Simulation summary

* La5Ni6 (space group Cmmm): r²SCAN phonon-limited resistivity at 300 K along the best direction in r2SCAN 64.09 μΩ cm
* Y4AsTe3 (space group Cmmm): PBEsol magnetic moment 0.0 μB/atom
* Zn3TeS2 (space group Cc): r²SCAN lattice thermal conductivity in its best direction at 300 K by the Boltzmann equation in r2SCAN 15.03 W/(m K)
* Zn2GaO2N (space group P63mc): r²SCAN formation energy -1.3 eV/atom
* Zr6CuBi2 (space group P-62m), (21-30) surface: r²SCAN surface energy 1.5 J/m2
* Nb5Se8 (space group C2/m): Meep, on r2SCAN+rVV10 wire-grid extinction ratio at 193 nm 22.3 dB, wire-grid transmittance at 193 nm 29 %
* Ag6(TeO6)(O2) (space group P-1): r2SCAN+rVV10 largest atomic moment 0.54 μB, magnetisation 0.00 T, lead of parallel spins over the best other order -2 meV per magnetic atom
* Al4Te3S (space group P63mc): TASK calculated excess of the least direct gap over the band gap in TASK 0.75 eV
* CaBe2Ge2-type SrPd2Sb2, (112) surface: r²SCAN work function 4.0 eV
* stillwellite-type PrGeBO5 (space group P31), (10-10) surface: r2SCAN+rVV10 surface energy 1.2 J/m2
* HgZnSeS (space group R3m), temperature: 300: Boltzmann equation in PET-MAD, on a structure that the potential relaxed and DFT didn't mean lattice thermal conductivity at 300 K by the Boltzmann equation in a learned potential 1.75 W/(m K), lattice thermal conductivity in its best direction at 300 K by the Boltzmann equation in a learned potential 2.17 W/(m K), lattice thermal conductivity in its worst direction at 300 K by the Boltzmann equation in a learned potential 0.89 W/(m K), ratio of the best direction's lattice thermal conductivity to the worst's at 300 K by the Boltzmann equation in a learned potential 2.43, mean lattice thermal conductivity with one isotope of each element at 300 K by the Boltzmann equation in a learned potential 1.77 W/(m K), mean width of the phonons, as a share of their frequency, at 300 K by the Boltzmann equation in a learned potential 5.10 %
* AgZn2InSe4 (space group I-42m): phonons at Γ and the response to a field (r2SCAN) static permittivity, as AMSET was given it 10.4, polar phonon's effective energy 27 meV
* Cu2GeTe2Se (space group Cmc21), temperature: 300: HSE06 lattice thermal conductivity in its best direction at 300 K by the Boltzmann equation in HSE06 4.53 W/(m K), mean lattice thermal conductivity with one isotope of each element at 300 K by the Boltzmann equation in HSE06 4.35 W/(m K), share of the heat-carrying phonons' scattering that is by four-phonon collisions at 300 K by the Boltzmann equation in HSE06 13.1 %, free path beyond which half of the heat is carried at 300 K by the Boltzmann equation in HSE06 107.4 nm, lattice thermal conductivity along a at 300 K by the Boltzmann equation in HSE06 4.25 W/(m K), lattice thermal conductivity along b at 300 K by the Boltzmann equation in HSE06 4.10 W/(m K)
* Zr8O3N (space group P2/m), (001) surface: r²SCAN work function 3.9 eV
* Mg2CdTeS2 (space group Cmc21): r²SCAN electronic permittivity by r2SCAN 4.89
* ZnCrN2 (space group Pna21): r2SCAN, harmonic top of the phonon spectrum by r2SCAN 679 cm⁻¹, lowest phonon among the waves that double the cell (negative if imaginary) by r2SCAN 86 cm⁻¹, ratio of the lowest phonon gap's upper edge to its lower (1 if there is no gap) by r2SCAN 1.29, harmonic heat capacity per volume at 298 K by r2SCAN 2.748 MJ/(m³·K)